Calculated properties

According to HSE06, Zr_{W} (site 5 of 6) in MoW12Ta3 (C2/m, #12) (1 in every 36 substituted) has an average DOS within approximately ±0.4 eV of the Fermi level of 0.349 states/eV per atom.
According to LDA, a (110)-oriented Sc2SiSe surface (Cmcm, #63) (thickness t = 7.6 Å) has an E_vac − E_F of 3.07 eV.
According to PBEsol+D3, a (010)-oriented Cd2MgSSe2 surface (Cmc21, #36) (thickness t = 3.6 Å) (remark: doubtful: it includes the strain energy of another functional's geometry) has a surface formation energy of 0.47 J m⁻².
At the r2SCAN level, Pd_{Pb} in rock-salt PbTe (Fm-3m, #225) (1 in every 16 substituted) (remark: doubtful) shows a total spin magnetic moment of the cell of 0.500 μB and a maximum local spin moment of 0.188 μB.
At the r2SCAN level, Va_{Ga}^0 (site 1 of 2) in bixbyite Ga2O3 (40-atom supercell) shows a computed widest DOS gap near the Fermi level E_F of 2.308 eV and a computed gap between the highest occupied and lowest unoccupied levels of 0.460 eV. As measured, Ga2O3 (phase not stated) has a band gap of 4.8 eV (native surface oxide on Ga).
At the DD-RSH-CAM level, Cu_{Mg} (site 4 of 4) in ordered MgSe0.5Te0.5 (Cm, #8) (1 in every 16 substituted) (remark: doubtful) shows a computed widest DOS gap near the Fermi level E_F of 3.343 eV.
At the HSE06 level, a (100)-oriented CuRbO2 surface (C2/c, #15) (thickness t = 6.4 Å) shows a valence band maximum below the vacuum level of 4.01 eV.
At the PET-OMAD-S (machine-learned potential) level, MgCd2ZnTe4 (P-42m) shows a ΔE_f of -0.49 eV/atom.
At the r2SCAN level, Va_{Ga}^0 (next to 1 Hf and 8 Ti) in ordered Hf0.5Ti1.5Ga (Pmc21, #26) (24-atom supercell) shows an average DOS within approximately ±0.4 eV of the Fermi level of 1.104 states/eV per atom.
At the HSE06 level, InMg5 (Amm2, #38) shows an average DOS within approximately ±0.2 eV of the Fermi level of 0.379 states/eV per atom.
According to MS-PBEl, a (001) film of CoTi2 (t_film ≈ 10 Å, surface ∥ parent {100}_cubic, outermost Ti → Zr) has an average DOS within approximately ±0.2 eV of the Fermi level of 0.745 states/eV per atom, a degree of spin polarisation around E_F of 3.35 % and a maximum local spin moment of 1.185 μB.
At the PBEsol level, Hg substituting for Al in CrAlF6 (P-31c) (1 in 6) shows a substitutional energy of 9.07 eV.